Computed values

DFT (PBE) run on Al2PAs (P3m1), (11-20) surface, 9.9 Å film finished: electron affinity χ = 3.9 eV
HSE06@PBE run on La2O2Se (P-3m1, #164), (11-20) slab, 8.1 Å film finished: electron affinity χ = 1.4 eV
DFT (PBEsol) run on behierite (BTaO4), (110) slab, 8.8 Å film finished: electron affinity χ = 4.7 eV
HSE06@PBE run on ordered MgS0.5Se0.5 (P3m1, #156), (11-20) slab, 6.2 Å film finished: electron affinity χ = 2.9 eV
PBE+D3 run on tetragonal AgI (P4/nmm, #129), sheet, 1 layer finished: electron affinity χ = 3.5 eV
r2SCAN meta-GGA run on antimonselite (Sb2Se3), sheet, 2 layers finished: electron affinity χ = 4.3 eV [measured: Sb2Se3 (Pnma): electron affinity 4.15 eV]
DFT (PBEsol) run on AgO4I (I41/a), (001) surface, 5.8 Å film finished: electron affinity χ = 6.8 eV
revPBE run on silver indium telluride AgInTe2 (R3m, #160), (11-20) slab, 8.8 Å film finished: electron affinity χ = 4.1 eV